Computed values

1. monoclinic Ca₃MoO₆ (P2₁/c, No. 14): HSE06 ε(0) 34.2
2. orthorhombic lithium disilicate (Ccc2, No. 37): r²SCAN+rVV10 ε(0) 4.9
3. monoclinic Be₇SiN₆ (Cm, No. 8): r²SCAN ε(0) 13.0
4. thortveitite (scandium disilicate): r²SCAN ε(0) 9.8
5. orthorhombic CsRb₂K₂F₅ (Immm, No. 71): r²SCAN+rVV10 ε(0) 7.3
6. monoclinic Cu₂GaAlSe₂S₂ (C2, No. 5): r²SCAN ε(0) 9.5
7. orthorhombic P₄S (Amm2, No. 38): r²SCAN ε(0) 5.7
8. rhombohedral AuScS₂ (R3̄m, No. 166): r²SCAN+rVV10 ε(0) 12.0